Computed values

AlGa3N2As2 (space group Cmm2, orthorhombic) by r2SCAN (remark: without LO-TO splitting) → top zone-centre optical mode 529 cm⁻¹
K2SrSiO4 (space group I-42m) by SOGGA11 (remark: without LO-TO splitting) → top zone-centre optical mode 856 cm⁻¹
TiVMo2O6 (space group R3), +2.4% biaxial strain in the (0001) plane by PET-OMat-S (machine-learned potential) (remark: without LO-TO splitting) → top zone-centre optical mode 596 cm⁻¹
In2Ga3P4Sb (space group Cm, monoclinic), same cell size and shape as Ga3In2As4Sb by PBEsol (remark: without LO-TO splitting) → top zone-centre optical mode 315 cm⁻¹
Ta2W (space group I4/mmm) by PET-OMAD-S (machine-learned potential) (remark: without LO-TO splitting) → top zone-centre optical mode 171 cm⁻¹
PtWZr6 (space group I4/mmm, tetragonal) by r2SCAN (remark: without LO-TO splitting) → top zone-centre optical mode 203 cm⁻¹
AgRbSe (space group P63/mmc, hexagonal) by PBEsol (remark: without LO-TO splitting) → top zone-centre optical mode 153 cm⁻¹
HfAuCd2 (space group F-43m) by SevenNet-l3i5 (machine-learned potential) (remark: without LO-TO splitting) → top zone-centre optical mode 122 cm⁻¹
vacancy-ordered double perovskite cesium hexabromotellurate(IV) by PBEsol (remark: without LO-TO splitting) → top zone-centre optical mode 193 cm⁻¹
Ta2Li2SeS3 (space group P3m1, trigonal), ε_[1-100] = -0.75%, uniaxial by r2SCAN (remark: without LO-TO splitting) → top zone-centre optical mode 453 cm⁻¹
SnSSe (space group I41md, tetragonal), ε_[110] = +1.5%, uniaxial by r2SCAN (remark: without LO-TO splitting) → top zone-centre optical mode 303 cm⁻¹
HfSr2Se4 (space group Pbam, orthorhombic) by PET-OMat-S (machine-learned potential) (remark: without LO-TO splitting) → top zone-centre optical mode 202 cm⁻¹